monoclinic SrSe₂F₁₀ (C2/c) was studied in r2SCAN+rVV10, where its electrons per atom (filled shells, Se 4p) equals 1.7, its band centre from the valence band top (filled shells, Se 4p) equals -5.43 eV, its electrons per atom (filled shells, F 2p) equals 5.5 and its band centre from the valence band top (filled shells, F 2p) equals -2.85 eV.

Within r2SCAN meta-GGA, cubic Ta₄Ni₂C (Fd-3m) is found to have an electrons per atom (filled shells, Ta 5d) of 4.0, a band centre from the Fermi level (filled shells, Ta 5d) of -2.62 eV, an electrons per atom (filled shells, Ni 3d) of 8.7, a band centre from the Fermi level (filled shells, Ni 3d) of -2.34 eV, an electrons per atom (filled shells, C 2p) of 3.3 and a band centre from the Fermi level (filled shells, C 2p) of -4.58 eV.

tetragonal BaSc₂Sb₂O (P4/mmm) was studied in r2SCAN+rVV10, where its electrons per atom (filled shells, Ba 5p) equals 6.0, its band centre from the Fermi level (filled shells, Ba 5p) equals -13.89 eV, its electrons per atom (filled shells, Sc 3d) equals 1.6, its band centre from the Fermi level (filled shells, Sc 3d) equals -2.89 eV, its electrons per atom (filled shells, Sb 5s) equals 1.7 and its band centre from the Fermi level (filled shells, Sb 5s) equals -9.04 eV.

Within r2SCAN meta-GGA, hexagonal YMg₃P₃ (P6₃/mmc) is found to have an electrons per atom (filled shells, Y 4d) of 1.9, an electrons per atom (filled shells, P 3p) of 4.8 and a band centre from the valence band top (filled shells, P 3p) of -1.94 eV.

Within r2SCAN+U, Co2P2O7·2H2O (P21/c) is found to have an electrons per atom (filled shells, O 2p) of 5.1 and a band centre from the valence band top (filled shells, O 2p) of -3.92 eV.

Sr3LaMg8 (R3m) was studied in r2SCAN meta-GGA, where its electrons per atom (filled shells, La 5d) equals 3.0, its band centre from the Fermi level (filled shells, La 5d) equals -1.00 eV, its electrons per atom (filled shells, La 4f) equals 0.1 and its band centre from the Fermi level (filled shells, La 4f) equals -0.53 eV.

Within r2SCAN meta-GGA, tetragonal Ti₂CrIr₂PdAl₂ (P-4m2) is found to have an electrons per atom (filled shells, Pd 4d) of 9.3, a band centre from the Fermi level (filled shells, Pd 4d) of -4.14 eV, an electrons per atom (filled shells, Al 3p) of 2.4 and a band centre from the Fermi level (filled shells, Al 3p) of -3.98 eV.

CuAlSnS4 (Imma) was studied in r2SCAN meta-GGA, where its electrons per atom (filled shells, Cu 3d) equals 9.7, its band centre from the valence band top (filled shells, Cu 3d) equals -1.43 eV, its electrons per atom (filled shells, Al 3p) equals 1.7, its electrons per atom (filled shells, Sn 5s) equals 1.2, its band centre from the valence band top (filled shells, Sn 5s) equals -8.29 eV and its electrons per atom (filled shells, Sn 5p) equals 2.0.

Ti2Pd9Te (P4/mmm) was studied in r2SCAN meta-GGA, where its electrons per atom (filled shells, Ti 3d) equals 2.6, its band centre from the Fermi level (filled shells, Ti 3d) equals -2.63 eV, its electrons per atom (filled shells, Pd 4d) equals 9.3, its band centre from the Fermi level (filled shells, Pd 4d) equals -3.03 eV, its electrons per atom (filled shells, Te 5s) equals 1.8 and its band centre from the Fermi level (filled shells, Te 5s) equals -12.21 eV.

Within r2SCAN meta-GGA, rhombohedral NaZn₃(CO₃)₄ (R32) is found to have an electrons per atom (filled shells, Zn 3d) of 9.9, a band centre from the Fermi level (filled shells, Zn 3d) of -4.36 eV, an electrons per atom (filled shells, C 2p) of 1.4, a band centre from the Fermi level (filled shells, C 2p) of -6.34 eV, an electrons per atom (filled shells, O 2p) of 4.8 and a band centre from the Fermi level (filled shells, O 2p) of -3.58 eV.

tetragonal Rb₃(AsF₆)F (P4/mbm) was studied in r2SCAN meta-GGA, where its electrons per atom (filled shells, Rb 4p) equals 6.0, its band centre from the valence band top (filled shells, Rb 4p) equals -10.22 eV, its electrons per atom (filled shells, As 4s) equals 1.3, its band centre from the valence band top (filled shells, As 4s) equals -8.94 eV, its electrons per atom (filled shells, As 4p) equals 1.1 and its band centre from the valence band top (filled shells, As 4p) equals -7.69 eV.

monoclinic Na₂Tl₃InI₆ (C2/m) was studied in r2SCAN+rVV10, where its electrons per atom (filled shells, Tl 6s) equals 2.0, its band centre from the valence band top (filled shells, Tl 6s) equals -4.82 eV, its electrons per atom (filled shells, Tl 6p) equals 0.9, its electrons per atom (filled shells, In 5s) equals 1.9, its band centre from the valence band top (filled shells, In 5s) equals -2.95 eV and its electrons per atom (filled shells, In 5p) equals 1.0.

tetragonal La₂MgAu₃Al₄ (P-4m2) was studied in r2SCAN meta-GGA, where its electrons per atom (filled shells, La 5d) equals 2.3, its band centre from the Fermi level (filled shells, La 5d) equals -2.06 eV, its electrons per atom (filled shells, La 4f) equals 0.1, its band centre from the Fermi level (filled shells, La 4f) equals -1.71 eV, its electrons per atom (filled shells, Au 5d) equals 9.5 and its band centre from the Fermi level (filled shells, Au 5d) equals -5.32 eV.

Within r2SCAN meta-GGA, tetragonal BaMgAgAs₂ (I-4m2) is found to have an electrons per atom (filled shells, As 4p) of 4.5 and a band centre from the Fermi level (filled shells, As 4p) of -2.24 eV.

tetragonal Ta₂NbGa (P4/mmm) was studied in r2SCAN meta-GGA, where its electrons per atom (filled shells, Ga 4p) equals 2.4 and its band centre from the Fermi level (filled shells, Ga 4p) equals -3.02 eV.

orthorhombic LaRuSb₃ (Pbcm) was studied in r2SCAN+rVV10, where its electrons per atom (filled shells, Sb 5s) equals 1.6, its band centre from the Fermi level (filled shells, Sb 5s) equals -9.62 eV, its electrons per atom (filled shells, Sb 5p) equals 3.3 and its band centre from the Fermi level (filled shells, Sb 5p) equals -3.21 eV.

Within r2SCAN+rVV10, K2TlRuCl6 (P-1) is found to have an electrons per atom (filled shells, K 3p) of 6.0, a band centre from the valence band top (filled shells, K 3p) of -13.23 eV, an electrons per atom (filled shells, Tl 6s) of 1.9, a band centre from the valence band top (filled shells, Tl 6s) of -4.21 eV, an electrons per atom (filled shells, Tl 6p) of 0.8 and an electrons per atom (filled shells, Ru 4d) of 6.6.

tetragonal WPd₂Pt (P4mm) was studied in r2SCAN meta-GGA, where its electrons per atom (filled shells, W 5d) equals 4.8, its band centre from the Fermi level (filled shells, W 5d) equals -3.26 eV, its electrons per atom (filled shells, Pd 4d) equals 9.2, its band centre from the Fermi level (filled shells, Pd 4d) equals -2.95 eV, its electrons per atom (filled shells, Pt 5d) equals 8.9 and its band centre from the Fermi level (filled shells, Pt 5d) equals -3.99 eV.

Within r2SCAN meta-GGA, tetragonal Ba₂AuIn₇ (P-4m2) is found to have an electrons per atom (filled shells, In 5p) of 2.3 and a band centre from the Fermi level (filled shells, In 5p) of -2.81 eV.

hexagonal Zr₂NiSb₂ (P6₃/mmc) was studied in r2SCAN meta-GGA, where its electrons per atom (filled shells, Zr 4d) equals 3.2, its band centre from the Fermi level (filled shells, Zr 4d) equals -2.75 eV, its electrons per atom (filled shells, Ni 3d) equals 9.0, its band centre from the Fermi level (filled shells, Ni 3d) equals -2.23 eV, its electrons per atom (filled shells, Sb 5s) equals 1.5 and its band centre from the Fermi level (filled shells, Sb 5s) equals -10.69 eV.

trigonal KNaSnF₆ (P312) was studied in r2SCAN meta-GGA, where its electrons per atom (filled shells, F 2p) equals 5.7 and its band centre from the valence band top (filled shells, F 2p) equals -0.85 eV.

monoclinic KNbOCl₄ (C2) was studied in r2SCAN+rVV10, where its electrons per atom (filled shells, K 3p) equals 6.0, its band centre from the valence band top (filled shells, K 3p) equals -11.18 eV, its electrons per atom (filled shells, Nb 4d) equals 2.8, its band centre from the valence band top (filled shells, Nb 4d) equals -2.91 eV, its electrons per atom (filled shells, O 2p) equals 4.7 and its band centre from the valence band top (filled shells, O 2p) equals -2.60 eV.

tetragonal CrMnIr₄Ga₂ (P4/mmm) was studied in r2SCAN meta-GGA, where its electrons per atom (filled shells, Cr 3d) equals 4.9, its band centre from the Fermi level (filled shells, Cr 3d) equals -2.63 eV, its electrons per atom (filled shells, Mn 3d) equals 5.5, its band centre from the Fermi level (filled shells, Mn 3d) equals -2.96 eV, its electrons per atom (filled shells, Ir 5d) equals 8.1 and its band centre from the Fermi level (filled shells, Ir 5d) equals -3.50 eV.

Within r2SCAN meta-GGA, orthorhombic V₅Sb (Cmmm) is found to have an electrons per atom (filled shells, V 3d) of 4.0, a band centre from the Fermi level (filled shells, V 3d) of -1.52 eV, an electrons per atom (filled shells, Sb 5s) of 1.5, a band centre from the Fermi level (filled shells, Sb 5s) of -11.05 eV, an electrons per atom (filled shells, Sb 5p) of 3.7 and a band centre from the Fermi level (filled shells, Sb 5p) of -4.64 eV.